Calculated properties

| compound | system | functional | remark | -2/-3 trap level above the valence band edge of 4H-SiC [eV] |
|---|---|---|---|---|
| missing Si atom near the interface of SiO2 on the polar faces of 4H-SiC | distance from interface 1 0.7 Å, within 4H-SiC, (0001) Si-face in contact with SiO2 | HISS | one site in one model; the same calculation in HSE06 missed its lab check | 3.25 |